trigonal TlInRuH₆ in P312
functional: DFT-PBEsol
conduction-band effective mass: 0.53 m0

orthorhombic Hf₂V₂CN₂ in Imm2
functional: DFT-PBEsol
lowest Γ-point phonon frequency excluding acoustic modes (imaginary reported as negative): 125.5 cm⁻¹

orthorhombic CaYIr₂Ga in Imm2
functional: hybrid DFT (HSE06)
calculated E_g: 0.0 eV

tetragonal Cd₃ZnSe₄ in P4̄m2
functional: BLYP
conduction-band effective mass: 0.05 m0